Computed values

1. reaction Rh(CH2CHCHCH2)(Cp)* → Rh(Cp)* + CH2CHCHCH2* on Rh(100): optB88-vdW//rev-vdW-DF2 (remark: this method puts whole depositions too far uphill; an adsorbate's ring lies on the surface, and has nearly left its metal) reaction energy (each species adsorbed separately) -0.63 eV